Simulation summary

According to HSE06 on r²SCAN geometries, an O atom (bonded to 4 Zn at 1.91 to 1.97 Å) in amorphous In-Ga-Zn oxide (In:Ga:Zn = 4:2:3) (defect-free, quenched sample 3) (remark: such values missed their lab check; a learned potential made the glass; the sign means little, as η is near 1) has a ¹⁷O quadrupolar coupling constant C_Q of 2.06 MHz.

At the HSE06 on r²SCAN geometries level, an O atom (bonded to 3 In at 2.05 to 2.12 Å) in a-InGaO (In:Ga = 2:1) (sample 2, generated by quenching, no defect introduced) (remark: such values missed their lab check; a learned potential made the glass) shows a ¹⁷O quadrupolar coupling constant C_Q of 5.51 MHz.

At the HSE06 on r²SCAN geometries level, an O atom (bonded to 3 In and 1 Zn at 1.92 to 2.21 Å) in amorphous phase of In-Ga-Zn-O with 1:1:4 cation stoichiometry (sample 2, generated by quenching, no defect introduced) (remark: such values missed their lab check; a learned potential made the glass) shows a ¹⁷O quadrupolar coupling constant C_Q of 2.62 MHz.

At the LAK on r²SCAN geometries level, an O atom (bonded to 1 In and 2 Zn; 2.97 Å from the defect) at interstitial H (charge -1; as H on metal; nearest metals Zn at 1.6 Å, In at 2.0 Å, Ga at 2.9 Å, Ga at 3.1 Å and In at 3.3 Å) in amorphous InGaZnO4 of low density (5.24 g/cm³) (remark: such values missed their lab check; a learned potential made the glass; usually not the lowest form at this charge) shows a ¹⁷O quadrupolar coupling constant C_Q of 5.36 MHz.

According to r²SCAN with semicore states, an O atom (bonded to 3 In and 1 Zn at 1.94 to 2.25 Å) in amorphous phase of In-Ga-Zn-O with 5:1:6 cation stoichiometry (sample 3, generated by quenching, no defect introduced) (remark: such values missed their lab check; a learned potential made the glass; the sign means little, as η is near 1) has a ¹⁷O quadrupolar coupling constant C_Q of -1.91 MHz.

According to HSE06 on r²SCAN geometries, an O atom (bonded to 1 In and 3 Zn; 3.57 Å from the defect) at an O vacancy (charge 0; the missing O was bonded to 4 Zn; nearest metals Zn at 1.4 Å, Zn at 1.7 Å, Zn at 2.1 Å, Zn at 2.5 Å and Zn at 3.6 Å) in a-InZnO (In:Zn = 1:5) (remark: such values missed their lab check; a learned potential made the glass) has a ¹⁷O quadrupolar coupling constant C_Q of 2.84 MHz.

According to r²SCAN, an O atom (bonded to 2 In and 2 Ga at 1.82 to 2.59 Å) in amorphous phase of In-Ga-Zn-O with 2:2:1 cation stoichiometry (sample 8, generated by quenching, no defect introduced) (remark: such values missed their lab check; a learned potential made the glass) has a ¹⁷O quadrupolar coupling constant C_Q of 3.41 MHz and an electric field gradient asymmetry parameter of 0.57.

At the LAK on r²SCAN geometries level, an O atom (bonded to 4 In at 2.12 to 2.40 Å) in amorphous phase of In-Ga-Zn-O with 4:1:1 cation stoichiometry (sample 4, generated by quenching, no defect introduced) (remark: such values missed their lab check; a learned potential made the glass) shows a ¹⁷O quadrupolar coupling constant C_Q of 2.29 MHz.

At the LAK on r²SCAN geometries level, an O atom (bonded to 2 Ga and 1 Zn; 2.52 Å from the defect) at an O vacancy holding one H (charge +1; as H on metal; the missing O was bonded to 3 Ga; nearest metals Ga at 1.8 Å, Ga at 2.0 Å, Ga at 2.1 Å, Ga at 2.8 Å and Ga at 3.4 Å) in amorphous phase of In-Ga-Zn-O with 1:4:1 cation stoichiometry (remark: such values missed their lab check; a learned potential made the glass) shows a ¹⁷O quadrupolar coupling constant C_Q of 5.09 MHz.

According to r²SCAN, an O atom (bonded to 2 In and 2 Zn; 2.64 Å from the defect) at an O vacancy holding two H (charge 0; as two H on metals; the missing O was bonded to 3 In and 1 Zn; nearest metals Zn at 1.9 Å, In at 2.1 Å, In at 2.2 Å, In at 2.7 Å and Zn at 3.2 Å) in a-InZnO (In:Zn = 1:1) (remark: such values missed their lab check; a learned potential made the glass) has a ¹⁷O quadrupolar coupling constant C_Q of 1.99 MHz and an electric field gradient asymmetry parameter of 0.31.

At the r²SCAN with semicore states level, an O atom (bonded to 1 Ga and 2 Zn at 1.81 to 1.96 Å) in amorphous phase of In-Ga-Zn-O with 1:3:2 cation stoichiometry (sample 3, generated by quenching, no defect introduced) (remark: such values missed their lab check; a learned potential made the glass; the sign means little, as η is near 1) shows a ¹⁷O quadrupolar coupling constant C_Q of -3.59 MHz.

At the HSE06 on r²SCAN geometries level, an O atom (bonded to 3 In; 3.26 Å from the defect) at an O vacancy (charge 0; the missing O was bonded to 3 In; nearest metals In at 1.5 Å, In at 1.9 Å, In at 2.6 Å, In at 3.0 Å and In at 3.5 Å) in amorphous phase of In-Ga-Zn-O with 10:1:1 cation stoichiometry (remark: such values missed their lab check; a learned potential made the glass) shows a ¹⁷O quadrupolar coupling constant C_Q of 5.68 MHz.

At the LAK on r²SCAN geometries level, an O atom (bonded to 1 In and 2 Ga; 2.85 Å from the defect) at interstitial H (charge -1; as H on metal; nearest metals In at 1.8 Å, Ga at 2.1 Å, Ga at 3.1 Å, Ga at 3.4 Å and Ga at 3.7 Å) in a-InGaO (In:Ga = 1:2) (remark: such values missed their lab check; a learned potential made the glass; usually not the lowest form at this charge) shows a ¹⁷O quadrupolar coupling constant C_Q of 5.91 MHz.

According to r²SCAN, an O atom (bonded to 2 Ga and 2 Zn at 1.87 to 2.17 Å) in amorphous phase of In-Ga-Zn-O with 1:2:1 cation stoichiometry (sample 2, generated by quenching, no defect introduced) (remark: such values missed their lab check; a learned potential made the glass) has a ¹⁷O quadrupolar coupling constant C_Q of 3.09 MHz and an electric field gradient asymmetry parameter of 0.87.

According to LAK on r²SCAN geometries, an O atom (bonded to 3 In and 1 Zn; 3.14 Å from the defect) at an O vacancy holding one H (charge +1; as H on metal; the missing O was bonded to 4 In; nearest metals In at 2.2 Å, In at 2.3 Å, In at 2.5 Å, In at 2.7 Å and Zn at 2.9 Å) in a-InZnO (In:Zn = 5:1) (remark: such values missed their lab check; a learned potential made the glass) has a ¹⁷O quadrupolar coupling constant C_Q of 2.46 MHz.

At the r²SCAN level, an O atom (bonded to 2 In and 2 Ga at 1.99 to 2.38 Å) in amorphous phase of In-Ga-Zn-O with 3:1:1 cation stoichiometry (sample 2, generated by quenching, no defect introduced) (remark: such values missed their lab check; a learned potential made the glass) shows a ¹⁷O quadrupolar coupling constant C_Q of 2.92 MHz and an electric field gradient asymmetry parameter of 0.77.